Simulation summary

## MoF6* → MoF5* + F* on Mo(110) precovered with 10.7 F/nm², surface cell area 1.12 nm²
rev-vdW-DF2 results
remark: the layer has a lower arrangement that the search missed; the layer rearranges into a higher form than its reference, and a lower one may exist; DFT didn't follow the whole path
d(Mo–F) at the transition state for the bond being cleaved: 2.15 angstrom
magnitude of the imaginary frequency at the transition state in the rigid-slab approximation: 89 1/cm
net atomic Bader charges summed over the adsorbate in the transition state: -1.17 e
zero-point energy correction to the forward activation energy: 0.00 eV